DFT results

Formula  Case  Functional  Remark  O K-edge absorption onset at a cross section of 0.25 Mb [eV]  Center of gravity of the O K-edge absorption from 528 to 548 eV [eV]  O K-edge NEXAFS peak position (1st of 2) [eV]  O K-edge NEXAFS peak energy (2nd peak out of 2) [eV]
low-density amorphous structure of InGaZnO$_{4}$ at 4.75 grams per cubic centimetre  O atom (neighbours Ga at 1.84 Å (which has 4 O), Ga at 1.88 Å (4 O), In at 2.25 Å (4 O)), non-defective cell, melt-quench realization 3, spectrum broadened by 1 eV, photon energies calibrated using the experimental ZnO peak  LAK with a full core hole on r²SCAN geometries  such values missed their lab check; a learned potential made the glass  532.22  538.52  535.0  538.1